Simulation summary

Within transition-state theory on optB88-vdW//r²SCAN+rVV10, the reaction Ru(EtCp)2 → C14H17Ru* + H* (by C-H scission; Ru(EtCp)2 = bis(ethylcyclopentadienyl)ruthenium) at a full inhibitor layer of benzotriazole (bound by benzotriazole → C6H5N3*; 1.9 per nm²), less one molecule per cell, on bare Ru(0001) slab (10 Pa gas pressure, 1.57 nm² cell) (remark: not checked against measurements; with estimated vibrations) is found to have a base-10 logarithm of the per-site net rate in s⁻¹ at 150 °C, assuming no competing reactions of 4.2, a base-10 logarithm of the per-site net rate in s⁻¹ at 250 °C, assuming no competing reactions of 4.1 and a base-10 logarithm of the per-site net rate in s⁻¹ at 350 °C, assuming no competing reactions of 4.1.
the gas-phase dissociative ionization e⁻ + HfCp2Me2 → HfCp2Me + CH3⁺ + 2 e⁻ was studied in B2GP-PLYP-D3(BJ)//ωB97X-D3(BJ) (remark: not checked against measurements), where its 0 K thermochemical threshold energy equals 12.68 eV.
Within r²SCAN ΔSCF on r²SCAN+rVV10 geometries, a Zr atom (bonded to 4 Cl, and to Ni of the surface) of intact adsorbed ZrCl4 on bare (110) face of NiAl (adsorbed at a surface density of 1.08 × 10¹⁴ per cm²) (remark: its lab check passed, but had no case like this; its calibration, in a metal, may not carry over; less sure for a transition metal in a compound) is found to have a Zr 3d5/2 core-level binding energy relative to EF (calibrated against one experimental peak) of 180.64 eV.
Within optB88-vdW//rev-vdW-DF2, CH3CH(CH3)OH* dissociation to CH3CH(CH3)O* + H* at the (111) surface of copper (remark: the same calculation in rev-vdW-DF2 missed its lab check) is found to have a forward activation barrier from the adsorbed reactant of 1.13 eV and an Ea,app (from the gas-phase reactant) of 0.51 eV.